{"compound": "TaCo2", "space_group": "Fd-3m", "method": "HISS", "magnetization M [μB/atom]": 0.77}
{"compound": "Ni7Ag", "space_group": "Fmm2", "method": "mBEEF", "magnetization M [μB/atom]": 0.66}
{"compound": "Fe3CuO", "space_group": "Pm-3m", "method": "GGA-PBEsol", "magnetization M [μB/atom]": 1.36}
{"compound": "AlCo3", "space_group": "R-3m", "method": "r²SCAN", "magnetization M [μB/atom]": 1.08}
{"compound": "SmInTe2", "space_group": "R-3m", "method": "GGA-PBEsol", "magnetization M [μB/atom]": 1.39}
{"compound": "Zn4MnSe4Te", "space_group": "I-4", "system": "in the Cd4MnSe4Te lattice", "method": "HSE", "magnetization M [μB/atom]": 0.50}
{"compound": "KNiRhCl6", "space_group": "P-31c", "method": "GGA-PBEsol", "magnetization M [μB/atom]": 0.22}
{"compound": "SrMnZnP", "space_group": "P4/nmm", "method": "HSE", "magnetization M [μB/atom]": 1.16}
{"compound": "Mn3Pt", "space_group": "Pm-3n", "system": "↑↑↓", "method": "TM", "magnetization M [μB/atom]": 0.37}
{"compound": "MgV2O4", "space_group": "I4_1/amd", "system": "at 2.5 GPa", "method": "N12", "magnetization M [μB/atom]": 0.00}
{"compound": "NiCoSi", "space_group": "P4/nmm", "method": "GGA-PBEsol", "magnetization M [μB/atom]": 0.12}
{"compound": "Mn2Hg2SeTe3", "space_group": "Cm", "system": "in the Zn2Hg2SeTe3 lattice", "method": "GGA-PBEsol", "remark": "doubtful: it relaxed to a cell whose proportions differ from the given one's by over 8%", "magnetization M [μB/atom]": 1.22}
{"compound": "HfVS2Se2", "space_group": "P-3m1", "method": "r2SCAN+rVV10", "magnetization M [μB/atom]": 0.17}
{"compound": "CaCoNiPb2", "space_group": "P4_2/mmc", "method": "DFT-LDA", "magnetization M [μB/atom]": 0.22}
{"compound": "BaNdV2O5", "space_group": "P4/mmm", "method": "r²SCAN", "remark": "doubtful: the run may have ended in a false, metastable or unconverged electronic or spin state", "magnetization M [μB/atom]": 0.85}
{"compound": "MnFeCo3Pd3", "space_group": "P4mm", "method": "SCAN", "magnetization M [μB/atom]": 1.63}
{"compound": "Np2Pd2In", "space_group": "P4/mbm", "method": "r2SCAN+SOC", "remark": "not the ground state", "magnetization M [μB/atom]": 1.48}
{"compound": "TaRuFeIn", "space_group": "F-43m", "system": "in the TaRuFeAl lattice", "method": "N12", "magnetization M [μB/atom]": 0.00}
{"compound": "HfVSn2S8", "space_group": "P3m1", "system": "+1% equibiaxial strain in (0001)", "method": "r2SCAN+D3(BJ)", "magnetization M [μB/atom]": 0.08}
{"compound": "Pd2Ni2Al", "space_group": "I4/mmm", "method": "AM05+SOC", "magnetization M [μB/atom]": 0.21}
{"compound": "CsMnBr3", "space_group": "P6_3/mmc", "method": "vdW-DF-C09", "remark": "not the ground state", "magnetization M [μB/atom]": 1.00}
{"compound": "Ti3Cr2C2N3", "space_group": "I4mm", "method": "HSE", "magnetization M [μB/atom]": 0.52}
{"compound": "CrPtGa", "space_group": "P3m1", "method": "r2SCAN+SOC", "magnetization M [μB/atom]": 1.34}
{"compound": "Co2Fe2Ni3", "space_group": "Cm", "system": "in the Co2Pd2Ni3 lattice", "method": "GGA-PBEsol", "magnetization M [μB/atom]": 1.53}